Simulation summary

Compound & Space group & System & Theory & Remark & Result \\
\hline
tripotassium vanadate & I-42m & -2% equibiaxial strain in (001) & r2SCAN & - & strain energy per atom 1.774 meV per atom; average of the two in-plane principal stresses (tension taken as positive) -0.737 GPa \\
ordered Mg₀.₅Cd₀.₅S₀.₅Te₀.₅ & R3m & (0001)-plane biaxial strain: +2%, cell clamped out of plane & PBEsol & - & strain energy per atom 7.025 meV per atom; average of the two in-plane principal stresses (tension taken as positive) 1.963 GPa \\
beryllium telluride & F-43m & [110], [001] shear strain component = +6.75% & PET-OMAD-S (machine-learned potential) & - & strain energy per atom 15.31 meV per atom; shear stress 3.327 GPa \\
ordered CaS₀.₅Se₀.₅ & R-3m & -0.75% equibiaxial strain in (0001) & WC & - & strain energy per atom 1.052 meV per atom; average of the two in-plane principal stresses (tension taken as positive) -0.814 GPa \\
AuTa₄ & I4/m & (110)-plane biaxial strain: +2%, cell clamped out of plane & PET-OMAD-S (machine-learned potential) & - & strain energy per atom 16.91 meV per atom; average of the two in-plane principal stresses (tension taken as positive) 7.412 GPa \\
ordered Cd₀.₂₅Zn₀.₇₅O & R3m & -0.8% equibiaxial strain in (11-20) & SevenNet-l3i5 (machine-learned potential) & - & strain energy per atom 0.983 meV per atom; average of the two in-plane principal stresses (tension taken as positive) -1.454 GPa \\
zinc-blende MgSe & F-43m & -1.2% biaxial strain in the (001) plane & r2SCAN & - & strain energy per atom 1.239 meV per atom; average of the two in-plane principal stresses (tension taken as positive) -0.606 GPa \\
ordered Cd₀.₆Zn₀.₄Se₀.₄Te₀.₆ & Imm2 & +2% equibiaxial strain in (010) & PET-OMat-S (machine-learned potential) & - & strain energy per atom 5.495 meV per atom; average of the two in-plane principal stresses (tension taken as positive) 1.416 GPa \\
CdSiN₂ & I-42d & -2.4% equibiaxial strain in (001) & PET-MAD-S 1.6+D3(BJ) (machine-learned potential) & - & strain energy per atom 10.31 meV per atom; average of the two in-plane principal stresses (tension taken as positive) -5.950 GPa \\
Ga₂Ag₃Ca & Cmmm & +2% equibiaxial strain in (001) & r2SCAN-L & doubtful & strain energy per atom 5.559 meV per atom \\
AlB₅N₆ & P3m1 & +2.25% equibiaxial strain in (0001) & r2SCAN & - & strain energy per atom 16.70 meV per atom; average of the two in-plane principal stresses (tension taken as positive) 17.77 GPa \\
Sn₂Au₂LaBa & P-3m1 & +1% strain applied along the [0001] axis & SevenNet-0 (machine-learned potential) & - & strain energy per atom 0.226 meV per atom; longitudinal stress in uniaxial tension (+) or compression (−) 0.245 GPa \\
ordered HfS₁.₅Se₀.₅ & Pm & -0.75% equibiaxial strain in (100) & r2SCAN+D3(BJ)-ATM & - & strain energy per atom 1.393 meV per atom; average of the two in-plane principal stresses (tension taken as positive) -1.289 GPa \\
ordered Cs₀.₅Li₀.₅CuBr₂ & I222 & uniaxially strained by +1% along [100], zero transverse strain & PBEsol & - & strain energy per atom 0.189 meV per atom; longitudinal stress in uniaxial tension (+) or compression (−) 0.194 GPa \\
silicon dioxide & P2₁/c & -2.4% equibiaxial strain in (001) & optPBE-vdW & - & strain energy per atom 2.842 meV per atom; average of the two in-plane principal stresses (tension taken as positive) -1.114 GPa \\
MnSiO3 & R-3 & -0.8% biaxial strain in the (0001) plane & rigid-ion Morse (force field) & - & strain energy per atom 1.598 meV per atom; average of the two in-plane principal stresses (tension taken as positive) -3.332 GPa \\
ordered AuGaTe₁.₅Se₀.₅ & C2 & -2.4% equibiaxial strain in (001) & r2SCAN & - & strain energy per atom 7.906 meV per atom; average of the two in-plane principal stresses (tension taken as positive) -1.848 GPa \\
ordered Ga₀.₂₅Al₀.₇₅N & R3m & +1% equibiaxial strain in (0001) & PBEsol & - & strain energy per atom 3.071 meV per atom; average of the two in-plane principal stresses (tension taken as positive) 4.622 GPa \\
zincblende indium(III) phosphide & F-43m & -0.75% equibiaxial strain in (110) & LDA & - & strain energy per atom 1.179 meV per atom; average of the two in-plane principal stresses (tension taken as positive) -1.014 GPa \\
wurtzite GaN & P63mc & +3% biaxial strain in the (10-10) plane & WC & - & strain energy per atom 23.71 meV per atom; average of the two in-plane principal stresses (tension taken as positive) 10.49 GPa \\
GaB₂N₂P & I-4m2 & -1.5% equibiaxial strain in (110) & SevenNet-0 (machine-learned potential) & doubtful: it relaxed to a cell whose proportions differ from the given one's by over 8% & strain energy per atom 2.864 meV per atom; average of the two in-plane principal stresses (tension taken as positive) -3.159 GPa \\
AlGa₂BP₄ & Amm2 & uniaxially strained by -4.5% along [010], zero transverse strain & r2SCAN & - & strain energy per atom 25.73 meV per atom; longitudinal stress in uniaxial tension (+) or compression (−) -10.49 GPa \\
AlIn₂BAs₄ & Amm2 & +2.25% equibiaxial strain in (001) & r2SCAN+rVV10 & - & strain energy per atom 7.405 meV per atom; average of the two in-plane principal stresses (tension taken as positive) 2.249 GPa \\
chalcopyrite zinc tin nitride & I-42d & (001)-plane biaxial strain: +1%, cell clamped out of plane & PBEsol & - & strain energy per atom 2.543 meV per atom; average of the two in-plane principal stresses (tension taken as positive) 2.977 GPa \\